Calculations on Ca2N3Pa in C2/m, #12 with DFT-r2SCAN yield a total magnetic moment per atom of 0.0 μ_B/atom. With r²SCANh, we obtain for Ag47BiS24 in Amm2, #38 a total magnetic moment per atom of 0.0 μ_B/atom. With DFT-r2SCAN, we obtain for Rb2S3SeZnZr in Cm, #8 a total magnetic moment per atom of 0.0 μ_B/atom. With DFT-r2SCAN, we obtain for K2Mg5O30Sb8Sr2Ti in P3, #143 a total magnetic moment per atom of 0.0 μ_B/atom. Calculations on BrCdF15Pd7 in P1, #1 with r²SCAN0 yield a total magnetic moment per atom of 0.1 μ_B/atom. Calculations on HfO2 in P-3m1, #164 with DFT-r2SCAN yield a total magnetic moment per atom of 0.0 μ_B/atom. With DFT-r2SCAN, we obtain for In2N3Nb4 in R-3m, #166 a total magnetic moment per atom of 0.0 μ_B/atom. Calculations on WO3 in R3 with r²SCAN+U yield a total magnetic moment per atom of 0.0 μ_B/atom. With r²SCAN+rVV10, we obtain for Ca3MgNaOs2Si2 in P4/nmm, #129 a total magnetic moment per atom of 0.0 μ_B/atom. With DFT-r2SCAN, we obtain for Al39Sc2Ti19 in Pmmm, #47 a total magnetic moment per atom of 0.0 μ_B/atom. Calculations on MgIn2Se4 in Fd-3m with r²SCAN+rVV10 yield a total magnetic moment per atom of 0.0 μ_B/atom. Calculations on Mo6N39Ti30W in P3, #143 with DFT-r2SCAN yield a total magnetic moment per atom of 0.0 μ_B/atom. With DFT-r2SCAN, we obtain for NaFe10Co12Bi2 in P4/mmm (remark: the magnetic order is undecided) a total magnetic moment per atom of 2.0 μ_B/atom. With DFT-r2SCAN, we obtain for Y3Ni8 in Im-3m a total magnetic moment per atom of 0.1 μ_B/atom. Calculations on C3In2N6 in C2/m, #12 with DFT-r2SCAN yield a total magnetic moment per atom of 0.0 μ_B/atom. With r²SCAN+U, we obtain for Ni3MnO5 in C2/m (remark: the magnetic order is undecided) a total magnetic moment per atom of 0.3 μ_B/atom. With HSEsol, we obtain for Be4O5Zn in Cmc21, #36 a total magnetic moment per atom of 0.0 μ_B/atom. With DFT-r2SCAN, we obtain for CaLa4Te4 in I4/m, #87 a total magnetic moment per atom of 0.0 μ_B/atom. With r²SCANh, we obtain for Ti3Si5O16 in P1 a total magnetic moment per atom of 0.0 μ_B/atom. Calculations on MgNbO6Ta in P-421m, #113 with DFT-r2SCAN yield a total magnetic moment per atom of 0.0 μ_B/atom. Calculations on As10Cs6Cu2Ni3Ta3Zn2 in P-4m2, #115 with DFT-r2SCAN yield a total magnetic moment per atom of 0.0 μ_B/atom. With DFT-r2SCAN, we obtain for Se2Ta3 in I4/mmm, #139 a total magnetic moment per atom of 0.0 μ_B/atom. With DFT-r2SCAN, we obtain for GdO6Rb3Sc2 in C2/m, #12 (remark: the magnetic order is undecided) a total magnetic moment per atom of 0.6 μ_B/atom. Calculations on LuO3Y in R-3, #148 with DFT-r2SCAN yield a total magnetic moment per atom of 0.0 μ_B/atom. Calculations on BaCd4Al12Se9S12 in Fmm2 with DFT-r2SCAN yield a total magnetic moment per atom of 0.0 μ_B/atom. Calculations on CsCu7Sn8 in P-3m1 with DFT (LDA) yield a total magnetic moment per atom of 0.0 μ_B/atom. With DFT-r2SCAN, we obtain for As4Ba2SiSn in C2/c, #15 a total magnetic moment per atom of 0.0 μ_B/atom. With r²SCAN+rVV10, we obtain for As6Ca6Cd7LaNaSe6 in Pm, #6 a total magnetic moment per atom of 0.0 μ_B/atom. Calculations on Cu12Sb3AsS16 in Amm2 with r²SCAN+rVV10 yield a total magnetic moment per atom of 0.0 μ_B/atom. With r²SCAN+rVV10, we obtain for In2SbSe2 in P-3m1, #164 a total magnetic moment per atom of 0.0 μ_B/atom. Calculations on Si2Ti3 in P4/mbm, #127 with DFT-r2SCAN yield a total magnetic moment per atom of 0.0 μ_B/atom. Calculations on Ge2Ni2Pd in P4/nmm, #129 with DFT-r2SCAN yield a total magnetic moment per atom of 0.0 μ_B/atom.